Calculated properties

## BiBrO2Sr (Pnma, no. 62)
Meep, on r²SCAN with the gap of HSE06 results
wire-grid extinction ratio at 193 nm: 36.8 dB
wire-grid transmittance at 193 nm: 23 %

## Br2Pr (I4/mmm, no. 139)
Meep, on r²SCAN results
wire-grid extinction ratio at 193 nm: 35.1 dB
wire-grid transmittance at 193 nm: 19 %

## ClPSi (P3m1, no. 156)
Meep, on r²SCAN with the gap of HSE06 results
wire-grid extinction ratio at 193 nm: 29.9 dB
wire-grid transmittance at 193 nm: 27 %

## Gd8Sc8W7TeO48 (P1), gap: HSE06, wavelength: 193, period: 100, width: 28, height: 150
Meep, on r²SCAN with the gap of HSE06 results
wire-grid extinction ratio at 193 nm: 43.5 dB
wire-grid transmittance at 193 nm: 33 %